{"formula": "pristine (111) facet of Cu", "case": "ordered monolayer of the amine C8H19N (R-NH2 → RNH2*, R = octyl), 5.21 molecules/nm², 2 per cell", "xc": "optB88-vdW on rev-vdW-DF2 geometries", "remark": "this kind of calculation missed its lab check; such changes were mostly too negative; noisy by about 0.05 eV; not every molecule is bonded to the surface", "work function difference (coated minus uncoated) [eV]": -1.92}
{"formula": "bare TiN(100)", "case": "full inhibitor layer of butylamine (bound by BuNH2 → C4H10N* + ½ H2), 1.78 nm² cell, 5.6 molecules per nm²", "xc": "optB88-vdW//r2SCAN+rVV10", "remark": "r2SCAN+rVV10 missed its lab check on layers' densities and losses", "mean reaction energy per molecule [eV]": -1.07, "reaction energy for returning the most weakly bound molecule to the layer [eV]": -1.30}
{"formula": "polar o-phase (Pca21) Hf0.5Zr0.5O2 (100) film with 6 layers of metal ions and vacuum on both sides", "case": "polar axis c, Hf and Zr in alternate planes, 1×2 cell, bare, doped with 1 La for Hf and 1 interstitial H per 51 Å² cell, dopants in the second cation layer at the face with the lower vacuum level before doping", "xc": "r2SCAN+rVV10", "remark": "not checked against measurements; includes a move of the H to the surface", "average effective coordination number (ECN) of lanthanum atoms": 6.7, "mean lanthanum bond length ⟨d⟩ [angstrom]": 2.378, "mean net atomic charge of La from Bader analysis [e]": 2.16, "minimum separation d_min between lanthanum and hydrogen atoms [angstrom]": 5.00, "bond-vector change averaged over bonds far from the dopants [angstrom]": 0.02}
{"formula": "α-cristobalite SiO2(101) slab with 4.9 Si-bound CH3 per nm² of surface", "case": "Cl atom (bonded to Al) of intact adsorbed AlMe2Cl, surface coverage 0.61 nm⁻²", "xc": "r2SCAN on r2SCAN+rVV10 geometries", "Bader atomic charge q(Cl) in the electronic ground state [e]": -0.82, "Bader charge on Cl in the core-hole state, including the charge of the hole [e]": -0.01, "change in adsorbate Bader electron population from the ground state to the core-hole state (overestimates electron transfer)": 0.10}
{"formula": "theta-Al2O3", "sg": "C2/m", "case": "F on O's site next to a vacancy of O, in its lowest form at each charge", "xc": "HSE", "remark": "the supercell may bias an open shell's anisotropy; not checked against measurements", "dE_f/dε for biaxial strain in the (001) plane, tension positive, q = 0 [meV/%]": 45, "slope of defect formation energy vs. axial tensile strain, uniaxial stress in the [100] direction, q = 0 [meV/%]": -15}
{"formula": "m-HfO2", "case": "fluorine substituting for oxygen next to hydrogen in an interstitial position, charge -1, spin 1/2, on the O site with 3 Hf at a mean 2.08 Å, about C1 symmetry, nucleus: O with 4 Hf at 2.12 to 2.28 Å, 2.12 Å from the atom with the most spin", "xc": "HSE", "remark": "this charge is never the stable one", "isotropic hyperfine parameter a for ¹⁷O [MHz]": -4.98, "anisotropic part b of the ¹⁷O hyperfine interaction (A∥ = a_iso + 2b) [MHz]": -5.77, "C_Q(¹⁷O) [MHz]": 0.49, "η_EFG": 0.73, "∫(ρ↑ − ρ↓) dV over the atom's Voronoi cell [electrons]": 0.082, "integrated s spin density inside the atomic PAW sphere [electrons]": 0.001}
{"formula": "γ-CuBr", "sg": "No. 216", "xc": "rev-vdW-DF2", "remark": "not checked against measurements", "harmonic formation free energy at 200 °C relative to solid Cu and gaseous Br2 at 1 bar [eV/atom]": -0.232, "harmonic formation free energy at 300 °C relative to solid Cu and gaseous Br2 at 1 bar [eV/atom]": -0.202, "harmonic formation free energy at 400 °C relative to solid Cu and gaseous Br2 at 1 bar [eV/atom]": -0.173}
{"formula": "SiC", "sg": "No. 216", "case": "primary knock-on carbon atom, primary knock-on atom with 4 bonds to Si, initial kinetic energy 29.7 eV, directed along [-0.08 -1 -0.75], 33° from head-on with a bonded neighbor, aimed 0.5 Å wide of the C atom 3.0 Å ahead, one 184-atom simulation at 0 K", "xc": "RPBE on r2SCAN geometries", "remark": "not checked against measurements", "excess potential energy ΔE_pot over the pristine lattice at the trajectory's highest-energy snapshot [eV]": 22.50}
{"formula": "the reaction SiCl2* → SiCl* + Cl* on Ru(0001)", "xc": "rev-vdW-DF2", "Cl-Si separation at the saddle point for the dissociating bond [angstrom]": 2.55, "absolute value of the transition-state imaginary frequency, frozen slab [cm-1]": 106, "net Bader charge on the adsorbate in the activated complex [e]": 0.02, "zero-point energy correction to the forward activation energy [eV]": -0.01}
{"formula": "amorphous indium gallium zinc oxide with an atomic ratio of In:Ga:Zn = 5:1:3", "case": "In atom (neighbours O at 2.09, 2.09, 2.12, 2.17 and 2.18 Å; nearest metal Zn at 3.21 Å), melt-quench model no. 1, without defects", "xc": "r²SCAN", "remark": "not checked against measurements; a learned potential made the glass", "initial-state chemical shift of the In 1s binding energy from its mean in the defect-free film [eV]": 0.10}
{"formula": "Ti-doped tetragonal ZrO2 (P42/nmc) with 12.5% of the cation sites substituted", "case": "in-plane cell vectors of the polar phase's (111) plane scaled by -2% biaxial strain, own orientation of lowest energy, one special quasi-random Zr28Ti4O64 cell", "xc": "r2SCAN+rVV10", "remark": "the tetragonal cell is distorted, and is tetragonal only on average", "unit-cell volume per cation site [Å³]": 33.21, "mean in-plane stress (tensile positive) [GPa]": -2.5}
{"formula": "amorphous InGaZnO4 cooled from the melt at 3 K/ps", "case": "Zn atom (bonded to 4 O; 3.55 Å from the defect) at an O vacancy (charge 0; the missing O was bonded to 2 Ga and 1 Zn; nearest metals Ga at 1.4 Å, Zn at 1.4 Å, Ga at 2.1 Å, Zn at 3.5 Å and Zn at 3.6 Å)", "xc": "HSE06 on r2SCAN geometries", "remark": "such values missed their lab check; a learned potential made the glass", "⁶⁷Zn quadrupolar coupling constant C_Q [MHz]": 27.0}
{"formula": "P21/c monoclinic phase of HfO2 with Be dopants at 6.25% of cation sites and charge-neutralizing O vacancies at 3.12% of sites", "case": "0 GPa, Hf30Be2O62 quasirandom supercell, single configuration", "xc": "r2SCAN+rVV10", "tr(ε^S)/3 (static, relative)": 16.0, "lowest eigenvalue of the clamped static dielectric tensor": 13.7, "intermediate principal value of the clamped static dielectric tensor": 16.4, "largest principal low-frequency dielectric constant, clamped (fixed strain)": 17.7}
{"formula": "RuAl", "sg": "No. 221", "case": "isolated [100] wire in vacuum, 0.95 nm in diameter,, wire stoichiometry Al8Ru8, 16 atoms in the 1D unit cell", "xc": "r²SCAN", "remark": "not checked against measurements; magnetic here, unlike the bulk, perhaps spuriously", "per-atom excess energy E_exc vs. bulk (0 K) [eV/atom]": 0.960, "excess energy per unit nominal surface area at 0 K [J m-2]": 2.76}
{"formula": "Al(Me-amd)(C2H5)* → Al(Me-amd)* + C2H5* on the Al/Ir-terminated IrAl(110) surface", "case": "Me-amd: N,N'-dimethylacetamidinate", "xc": "rev-vdW-DF2", "remark": "an earlier saddle may be higher", "Al-C separation at the saddle point for the dissociating bond [angstrom]": 2.92, "absolute value of the transition-state imaginary frequency, frozen slab [cm-1]": 41, "net Bader charge on the adsorbate in the activated complex [e]": 0.99, "zero-point energy correction to the forward activation energy [eV]": -0.04}
{"formula": "TaSi2", "sg": "No. 180", "case": "off-center substitutional Cl at the Ta site", "xc": "RPBE", "remark": "not checked against measurements", "ΔE_f relative to the most stable Cl site (Ta-rich limit set by E_f = 0 for a native defect) [eV]": 4.41, "ΔE_f relative to the most stable Cl site (Si-rich limit set by E_f = 0 for a native defect) [eV]": 0.00, "defect formation energy relative to the lowest-energy Cl site, with chemical potentials halfway between their extremes [eV]": 1.59}